Compound & Symmetry & Functional & Remark & Result & experiment \\
\hline
Y2Fe5B4 & Fmmm & r²SCAN & - & unscreened plasma energy of the conduction electrons 2.40 eV; unscreened plasma energy (minimum over polarisation directions) 1.97 eV; lowest plasmon frequency 16.47 eV; solar absorptance of an opaque sample 49 %; light transmittance τv of a 10 nm layer 28 %; width of the hyperbolic frequency range 0.00 eV & - \\
WRb2Br2F4 & No. 139 & r²SCAN + SOC & may be wrong, to judge by measurements & magnetocrystalline anisotropy energy per unit volume -20.0 MJ/m³; magnetocrystalline energy -26 meV per magnetic atom & - \\
Ni5Pd2Pt5 & C2/m & r²SCAN & - & Fermi-level density of states 1.08 per eV per atom & - \\
CeLi2Na2O4 & No. 12 & HSE06 & - & theoretical bandgap 4.3 eV & - \\
GaPSe4 & No. 82 & r²SCAN+rVV10 & - & linear pressure coefficient of Eg -126 meV/GPa; theoretical derivative of the band gap with respect to ln V 3.09 eV; theoretical V(∂Eg^dir/∂V) 0.14 eV; incompressibility K 24.6 GPa & - \\
MnTl2F6 & No. 225 & r²SCAN+U & - & formation energy -2.4 eV per atom & - \\
CuPdSr2 & No. 11 & r²SCAN & - & average atomic basin volume of strontium from Bader analysis 22.3 Å³; average atomic basin volume of palladium from Bader analysis 36.3 Å³; average atomic basin volume of copper from Bader analysis 30.0 Å³ & - \\
AgBaO2 & No. 123 & r²SCAN & - & CIE L* 57; colour parameter a* 19; b* 28; colour coordinate C* (CIELAB) 33 & - \\
SnHf3 & No. 194 & r²SCAN & - & plasma frequency 3.22 eV; root mean square (RMS) electron velocity on the Fermi surface 3.49 ×10⁵ m/s; λ × ρ0 17.6 ×10⁻¹⁶ Ω m²; smallest principal plasma frequency 2.90 eV; ωp,max 3.76 eV; product of resistivity and electron mean free path along the most favourable axis 12.7 ×10⁻¹⁶ Ω m² & - \\
SnPtP & No. 14 & r²SCAN & - & Fermi-level density of states 0.025 per eV per atom & - \\
Zr2Pt2InSb & I-42d & r²SCAN & - & linear pressure coefficient of Eg 9.7 meV/GPa; theoretical derivative of the band gap with respect to ln V -1.38 eV; theoretical V(∂Eg^dir/∂V) -1.38 eV; incompressibility K 142 GPa & - \\
TiCrBiO6 & No. 102 & r²SCAN+U & - & per-atom electron population of the occupied Bi(6s) states 1.0; occupied Bi 6s band center relative to the valence band maximum -9.82 eV; per-atom electron population of the occupied Bi(6p) states 1.0; occupied Bi 6p band center relative to the valence band maximum -5.24 eV; per-atom electron population of the occupied Cr(3d) states 4.0; occupied Cr 3d band center relative to the valence band maximum -2.35 eV & - \\
NpCaP2 & No. 166 & r²SCAN & - & density of states at the Fermi energy including spin-orbit interaction 0.53 per eV per atom & - \\
ScMnCa2O6 & No. 14 & r²SCAN+U & - & average atomic basin volume of calcium from Bader analysis 11.4 Å³; average atomic basin volume of manganese from Bader analysis 6.4 Å³; average atomic basin volume of scandium from Bader analysis 8.0 Å³; average atomic basin volume of oxygen from Bader analysis 12.8 Å³ & - \\
AuAg5 & No. 123 & r²SCAN & - & density of states at the Fermi energy including spin-orbit interaction 0.26 per eV per atom & - \\
Ru6Sr4O18F & No. 197 & r²SCAN & - & per-atom electron population of the occupied Ru(4d) states 5.7; barycentre of the filled part of the Ru 4d band referenced to the Fermi energy -4.84 eV; per-atom electron population of the occupied O(2p) states 4.9; barycentre of the filled part of the O 2p band referenced to the Fermi energy -3.98 eV; per-atom electron population of the occupied F(2p) states 5.8; barycentre of the filled part of the F 2p band referenced to the Fermi energy -4.23 eV & - \\
Hf2ON2 & No. 1 & HSE06 & - & theoretical direct gap Eg^dir 3.18 eV; theoretical electronic band gap Eg with SOC included 3.12 eV; theoretical minimum direct band gap with spin-orbit coupling 3.18 eV & - \\
Al2Ga4Sr & No. 71 & r²SCAN & - & optical absorption per unit volume of a small spherical particle in water between 400 and 700 nm 9.7 μm²/μm³; optical absorption per unit volume of a small spherical particle in water between 700 and 1350 nm 3.5 μm²/μm³ & - \\
AuCd3 & P63cm & r²SCAN & - & resistivity–mean free path product along the worst axis 20.0 ×10⁻¹⁶ Ω m² & - \\
AgPd5Sb & No. 123 & r²SCAN & - & plasma frequency 5.56 eV; root mean square (RMS) electron velocity on the Fermi surface 7.07 ×10⁵ m/s; λ × ρ0 12.3 ×10⁻¹⁶ Ω m²; smallest principal plasma frequency 5.25 eV; ωp,max 6.13 eV; product of resistivity and electron mean free path along the most favourable axis 10.9 ×10⁻¹⁶ Ω m² & - \\
Tl3AsSe3 (thallium arsenic selenide) & No. 160 & r²SCAN+rVV10 & - & modulus of rigidity 7.6 GPa; Young's modulus (Y) 20.7 GPa; lateral contraction ratio ν 0.36; mass density 7.63 g/cm3; incompressibility K 24.9 GPa; universal elastic anisotropy (AU) 0.17 & density = 7.83 g/cm³ \\
NiSnSbO6 & C2/c & HSE06 & - & maximum absolute site-projected moment within Ni spheres 1.75 μ_B; maximum absolute site-projected moment within O spheres 0.46 μ_B & - \\
In3AgTi2 & No. 123 & r²SCAN & - & Ti 3d projected DOS at the Fermi level (states/eV per Ti atom) 1.17; Ag 4d projected DOS at the Fermi level (states/eV per Ag atom) 0.033; In 5s projected DOS at the Fermi level (states/eV per In atom) 0.016; In 5p projected DOS at the Fermi level (states/eV per In atom) 0.20 & - \\
Ag2Rh2La3Ge4 & No. 71 & r²SCAN & - & average atomic basin volume of lanthanum from Bader analysis 22.5 Å³; average atomic basin volume of rhodium from Bader analysis 19.2 Å³; average atomic basin volume of silver from Bader analysis 23.7 Å³; average atomic basin volume of germanium from Bader analysis 20.9 Å³ & - \\